Computed values

When ordered CuGaTe$_{1.5}$Se$_{0.5}$ (110) (C2, No. 5) (top layer Cu, then Te, from the bulk band edges) is calculated with r2SCAN+rVV10, the electron affinity (EA) is 4.15 eV.
When a La–Mg defect pair (La$_{Hf}$–Mg$_{Hf}$) in m-HfO$_2$ is calculated with r2SCAN, the lowest energy found relative to the nearest-neighbour configuration for defects 4.54 Å apart in charge state -3 is 0.09 eV.
When a random alloy of LaCo$_{0.5}$Rh$_{1.5}$Ge$_2$ (I4/mmm, No. 139) is calculated with r2SCAN, the mixing energy is 0.0 meV/atom, the interaction parameter of mixing Ω$_{mix}$ is 0.000 eV per shared site, the density is 8.44 g/cm³ and the relative volume of mixing ΔV$_{mix}$/V$_{Vegard}$ is 0.3 %.
When a self-trapped hole in CaAl$_4$O$_7$ (C2/c, No. 15) is calculated with r2SCAN, the polaron stabilization energy is 0.94 eV, the height of the level above the top of the valence band is 2.52 eV and the distortion energy E$_{dist}$ is 1.58 eV.
We ran HSE06 on a N–Y defect pair (N$_{O}$–Y$_{Zr}$) in monoclinic ZrO$_2$ and found that its metastable E(+3/+2) - E$_{VBM}$ is 1.91 eV, its metastable E$_{CBM}$ - E(+3/+2) is 3.30 eV, its metastable E(+2/+1) - E$_{VBM}$ is 1.48 eV, its metastable E$_{CBM}$ - E(+2/+1) is 3.73 eV, its metastable E(+1/0) - E$_{VBM}$ is 2.25 eV and its metastable E$_{CBM}$ - E(+1/0) is 2.96 eV.
When Zr$_2$WO$_4$(PO$_4$)$_2$ (100) (Pbcn, No. 60) (top layer O, then O, O and P, from the bulk band edges) is calculated with HSE06, the electron affinity (EA) is 4.03 eV.
When a Mg-vacancy complex (Mg$_{C}$–Vac$_{C}$) in cubic diamond (C) is calculated with r2SCAN (remark: Mg_C–v_C(-3) may not be converged), the E(−2/−3) - E$_{VBM}$ is 3.79 eV.
When CoAlSi (010) (P2$_1$/m, No. 11) (top layer CoAlSi, then CoAlSi) is calculated with r2SCAN, the direction-averaged surface stress (tensile positive) is 2.9 N/m.
When Cl replacing Se in Ba$_2$P$_2$Se$_6$ (P2$_1$/c, No. 14) (4e site (0.15, 0.2, 0.96)) is calculated with r2SCAN+rVV10 with HSE06 band edges, the N$_{unpaired}$ (q = +1) is 0.00, the N$_{unpaired}$ (q = 0) is 1 and the N$_{unpaired}$ (q = -1) is 0.00.
When Mg$_2$TaN$_3$ (131) (C2/m, No. 12) (top layer Mg$_2$TaN$_3$, then Mg$_2$TaN$_3$, from the bulk band edges) is calculated with r2SCAN, the ionization potential is 4.50 eV.
We ran HSE06 on a F–vacancy defect pair (F$_{O}$–Vac$_{O}$) in rutile (TiO$_2$) (remark: sensitive to the host's soft mode; F_O–v_O(+3) may not be converged) and found that its metastable E(+3/+2) - E$_{VBM}$ is 3.20 eV and its metastable E$_{CBM}$ - E(+3/+2) is 0.18 eV.
We ran RPA+ on r2SCAN's orbitals on Li hopping between interstitial positions in GeO$_2$ (α-quartz, +1 charge state) (remark: this method missed its lab check) and found that its migration energy along the [0 0 1] direction is 0.19 eV.